Compound & Symmetry & Case & Method & Remark & Result \\
\hline
Si0.5Ge0.5(100), with OH on each dimer's Si and H on its Ge, on alternate sides of the row & - & surface Si atom (bonded to O and 2 Si, and to I of the adsorbate; 1.6 Å below the adsorbate-free surface's top heavy atom) beside reacted SiH2I2 (split into H2ISi (on Ge) and I (on Si)), coverage 0.82 per nm² & HSE06 ΔSCF on r2SCAN+rVV10 geometries & its lab check passed, but had no case like this; one random arrangement of the alloy; other products may be lower & Si 2p3/2 BE (vs. E$_{vac}$ of the adsorbate-free surface, one-point calibration to experiment) 105.26 eV; E$_{B}$(Si 2p3/2) − E$_{B}$(substrate Si 2p3/2) 1.52 eV \\
the reaction NbCl5* → NbCl4* + Cl* on Si-terminated NbSi2(10-12) precovered with 6.5 CH3 per nm² & - & 1.53 nm² cell & optB88-vdW//rev-vdW-DF2 & the same calculation in rev-vdW-DF2 missed its lab check on clean surfaces' barriers; the surface itself rearranges; the layer rearranges into a higher form than its reference, and a lower one may exist; may include a further rebuilding of the surface; getting through the layer probably has a higher barrier & TS energy vs. gas-phase reactant 0.09 eV \\
monoclinic HfO$_{2}$($\bar{1}$11) hydroxylated to 2.3 bridged and 2.3 terminal OH groups/nm² & - & surface O atom (bonded to H and 3 Hf; donating an H bond to Cl; 1.1 Å below the adsorbate-free surface's top heavy atom) beside reacted SiMeCl3 (split into CH3Cl2Si (on Hf and O) and Cl (on Hf)), areal coverage of 0.76 per square nanometer & r2SCAN on r2SCAN+rVV10 geometries & other products may be lower & O Bader charge (ground state) -1.37 e; QTAIM charge of O in the presence of the core hole, including the hole's charge -0.88 e \\
non-crystalline Ga-Zn oxide of metal composition Ga:Zn = 1:5 & - & O atom (of a hydroxyl; neighbours Zn at 2.00 Å (which has 4 O), Zn at 2.00 Å (4 O), Zn at 2.20 Å (3 O); H at 0.994 Å; 0.99 Å from the defect) at interstitial H (charge -1; as a hydroxyl; nearest metals Zn at 2.3 Å, Zn at 2.3 Å, Zn at 2.4 Å, Zn at 2.6 Å and Zn at 2.9 Å) & DFT-r2SCAN & such values missed their lab check; a learned potential made the glass; it may ionize in a larger cell; metals trap two of the electrons, and in HSE06 such forms are almost never as stable as charge +1; includes a lasting rearrangement of the glass & ¹⁷O quadrupole coupling constant (C_Q) -4.70 MHz; η (EFG) 0.12 \\
W at the coincidence interface of Cu(111) with Ti(0001) & - & most stable site, one solute atom per 0.66 nm², matched at 4:3 surface cells, rotated by 30°, Ti strained by -0.6% and -0.6% & DFT-r2SCAN & an idealized interface, with no sites tried inside the Ti & shortest W-Ti distance from the solute 2.48 angstrom; shortest W-Cu distance from the solute 2.53 angstrom; magnetic moment of the W solute (Hirshfeld) 0.00 Bohr magnetons; atomic volume of the W solute (Voronoi) 13.3 Å^3 \\
Co(CO)$_{4}$* → Co(CO)$_{3}$* + CO* step on Si-terminated CoSi$_{2}$(111) already holding 2.7 N(CH$_{3}$)$_{2}$* per nm² & - & 1.12 nm² of surface per periodic cell & optB88-vdW//rev-vdW-DF2 & the same calculation in rev-vdW-DF2 missed its lab check on clean surfaces' barriers & activation energy from the adsorbed reactant 0.40 eV; TS energy vs. gas-phase reactant -1.64 eV \\
Hf$_{0.75}$Zr$_{0.25}$O$_{2}$:Sc (Pca2₁, 12.5% cation-site substitution, 3.12% of O sites vacant for charge balance) & - & σ = 0, single SQS configuration, Hf$_{21}$Zr$_{7}$Sc$_{4}$O$_{62}$ & r2SCAN+rVV10 & not checked against measurements & K$_{VRH}$ 216 GPa; VRH shear modulus 92 GPa \\
TiCl4 adsorbed on Al-terminated Al3Ti(110) precovered with 7.1 CH3 per nm² & - & 1.4 nm² cell & optB88-vdW//rev-vdW-DF2 & the same calculation in rev-vdW-DF2 missed its lab check on clean surfaces; the layer has a lower arrangement that the search missed; the layer is metastable & adsorption energy E$_{ads}$ (negative = bound) -0.48 eV \\
bare (10$\bar{1}$0) facet of hexagonal wurtzite ZnO & - & surface O atom (bonded to 3 Zn, and to Al of the adsorbate; 0.1 Å above the adsorbate-free surface's top heavy atom; one of 2 alike) beside the adsorbed product of the step AlMe3 → AlMe2* + Me*, areal coverage of 0.75 per square nanometer & r2SCAN ΔSCF on r2SCAN+rVV10 geometries & its lab check passed, but had no case like this; the product may have lower forms & O 1s BE (vs. E$_{vac}$ of the adsorbate-free surface, one-point calibration to experiment) 535.44 eV; E$_{B}$(O 1s) − E$_{B}$(substrate O 1s) -0.03 eV; O 1s CLS in the initial-state approximation, relative to the substrate peak -0.28 eV; final-state contribution to the O 1s core-level shift relative to the substrate peak 0.25 eV \\
reaction cyclo[CCHCHCHCH]* → cyclo[CCCHCHCH]* + H* on Si-terminated PtSi(011) (axes b < a < c) precovered with 12.7 Pt per nm² & - & 1.58 nm² of surface per periodic cell & harmonic transition-state theory on optB88-vdW//rev-vdW-DF2 & the same calculation in rev-vdW-DF2 missed its lab check on clean surfaces' barriers; the surface itself rearranges; the layer rearranges into a lower form than its reference; an adsorbed state may be short-lived; the layer has a lower arrangement that the search missed; counts from the reactant's rearranged layer; the top may be too high, as its layer is in a higher form than the reactant's; the layer is metastable & log10 k$_{fwd}$ (s⁻¹) at 200 °C 3.4; log10 k$_{fwd}$ (s⁻¹) at 300 °C 5.2; log10 k$_{fwd}$ (s⁻¹) at 400 °C 6.4 \\
product complex of the gas-phase protolysis Ti(N(CH3)2)2Cl2 + N2H4 → Ti(N(CH3)2)(NH2NH)Cl2 + HN(CH3)2 & - & total electron spin 0 & ωB97X-D3(BJ) & - & r_Ti–N (bond cleaved in the reaction) 2.36 angstrom; MBO(Ti–N) for the bond broken during the reaction 0.33; r_H–N (bond cleaved in the reaction) 2.77 angstrom; MBO(H–N) for the bond broken during the reaction 0.00; Ti–N separation for the bond created by the reaction 1.95 angstrom; Mayer bond order (MBO) of the Ti–N bond created during the reaction 1.49 \\
zinc-blende AlP & F-43m & interstitial Ni, neutral & r2SCAN + T-matrix and Boltzmann transport & this method missed its lab check; rough, as an atom is too loosely held to be harmonic & number density of defects degrading the 300 K lattice thermal conductivity by 10% 9.9e+18 cm^-3; number density of defects degrading the 300 K lattice thermal conductivity by 50% 1.7e+20 cm^-3 \\